Calculated properties

With DFT-PBEsol, we obtain for BiScO3 (R3c, #161) a density of 7.420 g/cm³, an average nearest-neighbor distance of 2.106 Å, a unit-cell parameter a of 5.718 Å, a c of 14.32 Å and a mean distance between the scandium site and the 6 closest atoms of 2.117 Å.
With DFT-PBEsol, we obtain for ScAu3O6 (P-1, #2) (remark: doubtful: two programs disagree under PBEsol) an orientationally averaged effective hole mass (harmonic average) of 2.568 m0.
Calculations on TaCrIr6 (P4/mmm, #123) with DFT-PBEsol yield a lowest Γ-point phonon frequency excluding acoustic modes (imaginary reported as negative) of 117.8 cm^-1.
With DFT (LDA), we obtain for ZnV2O6 (Amm2, #38) (remark: doubtful: it includes the strain energy of another functional's geometry) an E_form of -2.32 eV atom⁻¹.
Calculations on InAl2P2Sb (Imm2, #44) with DFT-PBEsol yield an orientationally averaged effective hole mass (harmonic average) of 0.297 m0.
With HISS, we obtain for CAsF5N2OSe2 (P21/c, #14) a theoretical E_gap of 3.52 eV.
Calculations on RuNi7Si8 (Cm, #8) with DFT-r2SCAN yield a density of 6.285 g/cm³, an average nearest-neighbor distance of 2.291 Å, a unit-cell parameter a of 11.66 Å, a lattice parameter b of 6.313 Å, a c of 5.289 Å and a conventional unit cell angle β of 90.13 °.
Calculations on PbSnS2 (Amm2) with DFT (LDA) yield a volume of 23.4 A^3/atom.